DFT results

| formula | symmetry | case | functional | remark | ΔHf [eV atom⁻¹] | experimental value |
|---|---|---|---|---|---|---|
| Fe4Mn2CoPt | P4/mmm | - | PET-OMat-S (machine-learned potential) | - | 0.04 | - |
| CsCl-type ScCd | - | - | GGA-PBEsol | - | -0.33 | - |
| Zr2IrAuSn2 | R3m, rhombohedral | - | DFT-LDA | - | -0.74 | - |
| CdI2-type MgI2 | - | isolated sheet, 1 layer | DFT-LDA | - | -1.47 | - |
| Sn3ZnO4 | Pmm2, orthorhombic | - | GGA-PBEsol | doubtful: it includes the strain energy of another functional's geometry | -1.25 | - |
| Ti2RuOs | Fm-3m, cubic | - | GGA-PBE | doubtful: it includes the strain energy of another functional's geometry | -0.72 | - |
| GeSiP2 | Cm, monoclinic | isolated sheet, 1 layer | PBE+D3 | doubtful: it includes the strain energy of another functional's geometry | -0.01 | - |
| NaLaZr2O6 | Imm2, orthorhombic | - | r²SCAN | - | -3.51 | - |
| AgZr2 | I4/mmm | - | GGA-PBE | - | -0.12 | - |
| TiTaSi4 | C2/m | - | r²SCAN | - | -0.40 | - |
| W4MoS10 | Cm, monoclinic | - | MACE-MPA-0+D3(BJ) (machine-learned potential) | - | -0.97 | - |
| Zn7Hg2S3Te6 | Cm | - | rSCAN | doubtful: it includes the strain energy of another functional's geometry | -0.52 | - |
| MgZn4O5 | I-4, tetragonal | - | GGA-PBE | doubtful: it includes the strain energy of another functional's geometry | -1.68 | - |
| ZrTiN2 | R-3m, rhombohedral | - | MACE-MPA-0 (machine-learned potential) | - | -1.72 | - |
| Pb4TeSe3 | - | sheet | r²SCAN | doubtful: it includes the strain energy of another functional's geometry | -0.50 | - |
| Sn2Ge3Si3 | Cm, monoclinic | - | DFT-LDA | - | 0.12 | - |
| CdZnO2 | Cm, monoclinic | - | GGA-PBE | - | -1.18 | - |
| MgHgZnTe3 | P3m1, trigonal | - | PBE+D3(BJ) | doubtful: it includes the strain energy of another functional's geometry | -0.41 | - |
| PbO | Pmn21 | - | vdW-DF2 | - | -1.30 | PbO (litharge, P4/nmm): formation enthalpy = -217.3 kJ/mol, or -1.126 eV/atom (298 K) |
| La4Hf3O12 | R-3, rhombohedral | - | MACE-MPA-0 (machine-learned potential) | - | -3.69 | - |
| Mg3RuC4 | Immm | - | PW91 | doubtful: it includes the strain energy of another functional's geometry | 0.14 | - |
| Mg3HgGe2Se8 | C2, monoclinic | - | PET-OMat-S (machine-learned potential) | - | -0.65 | - |
| LiCaMg2 | P4/mmm | - | PET-MAD-S 1.6 (machine-learned potential) | - | -0.05 | - |
| Rb2Sn2Cl5Br | Cmmm, orthorhombic | - | GGA-PBE | doubtful: it includes the strain energy of another functional's geometry | -1.41 | - |